[PBEsol] tetragonal LaP2Ru2 [No. 139], Se substitutional on P, 1 of 10 replaced: density of states within about 0.4 eV of the Fermi energy = 0.515 states/eV per atom
[PW91] monoclinic Al2CuNi [No. 8]: density of states within about 0.4 eV of the Fermi energy = 0.263 states/eV per atom
[WC] tetragonal AgMg2Pt [No. 123]: density of states within about 0.4 eV of the Fermi energy = 0.312 states/eV per atom
[LDA (VWN)] rock-salt HfN [Fm-3m], Sn substituting for Hf, 25% Sn (remark: doubtful): density of states within about 0.4 eV of the Fermi energy = 0.348 states/eV per atom
[PBEsol] D023 hafnium trialuminide: density of states within about 0.4 eV of the Fermi energy = 0.284 states/eV per atom
[r2SCAN] GeSi2C2Sn [P3m1], neutral Ge vacancy, 24-atom cell: density of states within about 0.4 eV of the Fermi energy = 0.197 states/eV per atom
[PBEsol] cubic elemental tantalum (Ta) [No. 229], neutral Ta vacancy, 32-site supercell: density of states within about 0.4 eV of the Fermi energy = 1.203 states/eV per atom
[r2SCAN] trigonal Ag5O6Pb2 [No. 162], In substitutional on Pb, x_In = 25%: density of states within about 0.4 eV of the Fermi energy = 0.064 states/eV per atom
[PBEsol] orthorhombic Si4TaTi [No. 38]: density of states within about 0.4 eV of the Fermi energy = 0.409 states/eV per atom
[BLYP] tetragonal Hf2Ni2Sn [No. 127]: density of states within about 0.4 eV of the Fermi energy = 0.479 states/eV per atom
[PBE] hexagonal Be9Ga2Mg [No. 189]: density of states within about 0.4 eV of the Fermi energy = 0.174 states/eV per atom
[PBEsol] monoclinic AsGa4In2Sb5 [No. 6], Sn substitutional on Sb (site 4 of 5), x_Sn = 10%: density of states within about 0.4 eV of the Fermi energy = 0.124 states/eV per atom
[PBEsol] trigonal Cd6S5Se [No. 164], P substitutional on S (site 2 of 3), 1 of 15 replaced (remark: doubtful): density of states within about 0.4 eV of the Fermi energy = 0.195 states/eV per atom
[WC] monoclinic Ge3NiPt3Si [No. 6]: density of states within about 0.4 eV of the Fermi energy = 0.295 states/eV per atom
[revPBE] rhombohedral C5Ta4Zr [No. 166]: density of states within about 0.4 eV of the Fermi energy = 0.291 states/eV per atom
[rSCAN] cubic C3GeSi4 [No. 215], In substitutional on Si, 1 of 16 replaced: density of states within about 0.4 eV of the Fermi energy = 0.149 states/eV per atom
[r2SCAN] cubic ordered Cs0.25Rb0.75 [No. 225]: density of states within about 0.4 eV of the Fermi energy = 0.911 states/eV per atom
[PBEsol] rhombohedral C2SiV [No. 160]: density of states within about 0.4 eV of the Fermi energy = 0.489 states/eV per atom
[PBE+D3(BJ)] trigonal S2Se2TaW [No. 156]: density of states within about 0.4 eV of the Fermi energy = 0.349 states/eV per atom
[PBEsol] orthorhombic CHfNTi3 [No. 38], W substitutional on Hf, 1 of 4 replaced: density of states within about 0.4 eV of the Fermi energy = 0.527 states/eV per atom
[PBE] rhombohedral ordered RuGe0.2Si0.8 [No. 166], Al substitutional on Si (8-fold site), x_Al = 25%: density of states within about 0.4 eV of the Fermi energy = 0.224 states/eV per atom
[PBE] trigonal PtSeTe [No. 156] (remark: doubtful): density of states within about 0.4 eV of the Fermi energy = 0.319 states/eV per atom
[rSCAN] hexagonal ordered Sn0.5Ge0.5 [No. 186]: density of states within about 0.4 eV of the Fermi energy = 0.045 states/eV per atom
[PBE] cubic MoRu3 [No. 225]: density of states within about 0.4 eV of the Fermi energy = 1.568 states/eV per atom, spin polarization near E_F = -6.26 %, maximum atom-resolved spin moment = 1.021 Bohr magnetons
[PBE+D3(BJ)] monoclinic ordered PtS0.5Se1.5 [No. 12]: density of states within about 0.4 eV of the Fermi energy = 0.233 states/eV per atom
[PBE] Sr2Co2O5 [P4/mmm] (remark: doubtful): density of states within about 0.4 eV of the Fermi energy = 0.539 states/eV per atom, spin polarization near E_F = -82.22 %
[rev-vdW-DF2] trigonal PtS3TeW [No. 156], Ta substitutional on W, 1 of 4 replaced: density of states within about 0.4 eV of the Fermi energy = 0.554 states/eV per atom
[PBE] rhombohedral Al3Ni2 [No. 166]: density of states within about 0.4 eV of the Fermi energy = 0.691 states/eV per atom
[r²SCAN+rVV10] cubic NbO3Sr: density of states within about 0.4 eV of the Fermi energy = 0.241 states/eV per atom
[PBEsol] SiSn [Ama2], Ge substituting for Si (3-fold site), 1 in 16: density of states within about 0.4 eV of the Fermi energy = 0.404 states/eV per atom
[PBEsol] C15b Laves phase CaMgNi4, Cd substitutional on Mg, 1 of 4 replaced: density of states within about 0.4 eV of the Fermi energy = 0.920 states/eV per atom
[PBE] monoclinic CGeSi9Sn [No. 8], Co substitutional on Si (site 6 of 9), x_Co = 3.7%: density of states within about 0.4 eV of the Fermi energy = 0.188 states/eV per atom